Calculated properties

We ran r2SCAN meta-GGA on Lu2MgSe4 [No. 65] and found that its bulk modulus is 63 GPa.

We ran r2SCAN meta-GGA on LiAuO2 [No. 98] and found that its bulk modulus is 105 GPa.

We ran r2SCAN meta-GGA on Eu2C6HS [No. 156] and found that its bulk modulus is 103 GPa.

When BaAuAs [No. 194] is calculated with r2SCAN meta-GGA, the bulk modulus is 58 GPa.